Computed values

| Crystal | Space group | Functional | Result |
|---|---|---|---|
| beta-NaFeO2-type zinc germanium dinitride | - | DFT-r2SCAN | electronic permittivity by r2SCAN 5.54 |
| BaFeF4 | Cmc21 | DFT-HSE06 | theoretical least direct gap 4.01 eV |
| Sc2InC MAX phase | - | r2SCAN+rVV10 | bulk modulus 93 GPa |
| Cd4GeSe6 | Cc | AMSET without the carriers' screening of phonons (r2SCAN's bands fitted to HSE06's, with spin-orbit coupling) | share of polar phonons in the pure crystal's scattering of holes at 600 K 96 %; ratio of the best axis's peak power factor with holes at 600 K by AMSET to the worst axis's at that doping 3.2; peak power factor with holes at 600 K by AMSET along the best axis 5.6 μW/(cm K²); conductivity with 10¹⁹ holes per cm³ at 600 K by AMSET 7 S/cm; mobility with 10¹⁹ holes per cm³ at 600 K by AMSET 4 cm²/(V s) |